Calculated properties

phosphorus at the Σ9 (114)[1$\bar{1}$0] symmetric tilt grain boundary in fcc copper (one impurity atom per 1.08 nm²) was studied in r²SCAN (remark: only its sign was checked against measurements; the fracture surfaces are metastable), where its Rice-Wang change in the work of separation per solute atom (negative if embrittling) (solute at its most stable site on either fracture surface) equals -0.88 eV and its change in the work of separation per area (solute at its most stable site on either fracture surface) equals -0.13 J/m². An O atom (in CHO2; bonded to C, and to Hf of the surface) of reacted HCOOH (split into CHO2 (on Hf) and H (on N)) on aminated monoclinic HfO2(001), with 3.8 bridging NH2 and 3.8 bridging OH per nm² (coverage 0.95 per nm²) was studied in r2SCAN on r2SCAN+rVV10 geometries (remark: the surface is metastable, as it has a lower form; other products may be lower), where its Bader charge of O (ground state) equals -1.22 e, its Bader charge of O (with the core hole, counting its charge) equals -0.70 e and its adsorbate's gain of Bader electrons with the core hole (which overstates the charge transfer) equals 0.22. (Al, Mo):HfO$_{2}$, antipolar orthorhombic Pbca, Al/(all cations) = 6.25%, Mo/(all cations) = 3.12% (σ = 0, single SQS configuration, Hf$_{29}$Al$_{2}$MoO$_{64}$) was studied in HSE06 on r2SCAN+rVV10 geometries (remark: not checked against measurements), where its energy relative to the polar Pca21 phase equals 7.5 meV per formula unit. S on C's site next to a vacancy of Si in 4H-SiC in P63mc (in its lowest form at each charge) was studied in DD-r2SCAN (remark: the spin is unsure; its two charges lie on unlike sites or axes; not checked against measurements), where its transition level above valence band (0/-1) equals 2.02 eV, its pressure coefficient of the transition level's height above the valence band (0/-1) equals 2 meV/GPa and its pressure coefficient of the transition level's depth below the conduction band (0/-1) equals 1 meV/GPa. gaseous Sb(NMe2) (name: (dimethylamido)antimony) was studied in G0W0@ωB97X-D3(BJ)//ωB97X-D3(BJ) (remark: not checked against measurements; a ground state's spin is unsure), where its binding energy of occupied level 1 (counted from the highest, with levels of like energy grouped) equals 7.0 eV, its binding energy of occupied level 2 (counted from the highest, with levels of like energy grouped) equals 8.2 eV, its binding energy of occupied level 3 (counted from the highest, with levels of like energy grouped) equals 8.5 eV, its binding energy of occupied level 4 (counted from the highest, with levels of like energy grouped) equals 9.6 eV, its binding energy of occupied level 5 (counted from the highest, with levels of like energy grouped) equals 10.9 eV and its binding energy of occupied level 6 (counted from the highest, with levels of like energy grouped) equals 11.5 eV. The Se$_{\mathrm{Si}}$-Au$_{\mathrm{Si}}$ complex in diamond cubic Si in No. 227 (charge +1, spin 1, about C3v symmetry, nucleus: Si with 4 Si at 2.35 to 2.36 Å, 5.84 Å from the atom with the most spin, mean of 3 alike) was studied in PBEsol on HSE06 geometries (remark: the ground state is unsure; the isotropic part lacks core polarization), where its isotropic ²⁹Si hyperfine coupling a equals -5.31 MHz and its axial ²⁹Si hyperfine coupling b (A∥ = a + 2b) equals -1.47 MHz. Within r2SCAN ΔSCF on r2SCAN+rVV10 geometries, an N atom (in C8H23N4Ta; bonded to 2 C and Ta; accepting an H bond from O; one of 3 alike) of the adsorbed product of the step O-Ta(NMe2)4* + H → O-Ta(NMe2)3(NMeCH2)* + H2 (earlier: Ta(NMe2)5 binds at O-H and loses NMe2 as HNMe2) on silanol-terminated SiO$_{2}$ (α-cristobalite, (101) face) with 4.9 single ≡Si–OH sites per nm² (surface coverage 0.61 nm⁻²) (remark: not checked against measurements; the product may have lower forms) is found to have a core-level N 1s binding-energy shift (relative to N bonded to 2 C and Ta in gaseous Ta(NMe2)5, a mean over 5 such atoms) of 0.63 eV, an initial-state part of the N 1s shift (relative to N bonded to 2 C and Ta in gaseous Ta(NMe2)5, a mean over 5 such atoms) of 1.16 eV and a final-state (screening) part of the N 1s shift (relative to N bonded to 2 C and Ta in gaseous Ta(NMe2)5, a mean over 5 such atoms) of -0.53 eV. Within r2SCAN+rVV10, an O atom (bonded to S) of intact adsorbed MeSO3H on bare W(110) (coverage 0.88 per nm²) (remark: at best metastable, as a reacted form is lower) is found to have a bond length O-S of 1.42 Å and a height above the adsorbate-free surface's top heavy atom of 4.7 Å.